Calculated properties

crystal  space group  functional  remark  result
orthorhombic Hf2N  Pnnm, no. 58  r2SCAN  metallic, and in good metals electrons carry most of the heat  electronic contribution to the thermal conductivity at 300 K (Wiedemann–Franz law) 26 W/m·K; ratio of bulk modulus to shear modulus 1.68; longitudinal speed of sound 5.17 km/s; sound velocity vT (shear mode) 2.98 km/s; Debye sound velocity vD 3.31 km/s; ΘD 397 K; κL,min 1.0 W/m·K
monoclinic MgPdSi2  P2_1/m, no. 11  r2SCAN  -  CIELAB lightness L* 75; colour parameter a* -1; b* value 0.00; chroma (C*ab) 1